Calculated properties

Formula, Space group, Theory, Result
SnLa8As5, I-4, r²SCAN+rVV10, ΔH_f -1.44 eV per atom
Nb2P3O12, Pbcn, r2SCAN, V_zz at the Nb nucleus 4.24 ×10²¹ V/m²; EFG asymmetry (Nb) 0.77; absolute value of the nuclear quadrupole coupling constant of niobium 32.8 MHz; highest ν_NQR(Nb) 5.19 MHz
Al3Y2Si, Pmm2, r2SCAN, DOS at the Fermi level 0.37 per eV per atom
Cs3Na3CdBr8, R-3m, r²SCAN+rVV10, average Bader volume of Cs 38.1 Å^3; average Bader volume of Na 9.9 Å^3; average Bader volume of Cd 17.5 Å^3; average Bader volume of Br 42.1 Å^3
Sc5PTe5, C2/m, r²SCAN+rVV10, unscreened Drude plasma frequency ħω_p 2.96 eV; unscreened plasma energy (minimum over polarisation directions) 2.54 eV; lowest bulk plasmon energy 16.78 eV; solar absorptance of an opaque sample 65 %; luminous transmittance of a 10 nm thick film 42 %; hyperbolic bandwidth 0.04 eV
Zn2Na3O4, Pnnm, r2SCAN, DOS at the Fermi level 0.40 per eV per atom
CdSbS2Cl, Pnma, r2SCAN, theoretical lowest direct bandgap including spin-orbit interaction 1.96 eV
C20H24CdCl2N4O10, P-1, r²SCAN+rVV10, m_e* (DOS) 2.1 mₑ; conduction band effective density of states N_c at 300 K 7.6e+19 cm⁻³; splitting between the lowest and second-lowest conduction bands 0.09 eV; effective mass (holes) 3.5 mₑ; m_dh* 4.2 mₑ; effective density of states in the valence band at 300 K 2.1e+20 cm⁻³
AlZn2CuLa, Imm2, r2SCAN, "plasma frequency ω_p 4.76 eV; root mean square (RMS) electron velocity on the Fermi surface 5.09 ×10⁵ m/s; resistivity–mean free path product (ρλ) 12.1 ×10⁻¹⁶ Ω m²; ħω_p,min 4.01 eV; ω_p,max 5.17 eV; product of resistivity and electron mean free path along the most favourable axis 10.2 ×10⁻¹⁶ Ω m²"
C8H12Cl6N4O2Re, P2_1/c, r²SCAN+rVV10, on-site magnetic moment m_Re 1.81 μ_B
NH4NaSO4·2H2O, P2_12_12_1, r²SCAN+rVV10, distance between the nearest hydrogen and oxygen atoms 0.97 Å; distance between the nearest nitrogen and hydrogen atoms 1.03 Å; distance between the nearest sulfur and oxygen atoms 1.47 Å; distance between the nearest sodium and oxygen atoms 2.32 Å
TlCmTe2, R-3m, r²SCAN+rVV10, VB1–VB2 splitting in the spin channel of the VBM 0.74 eV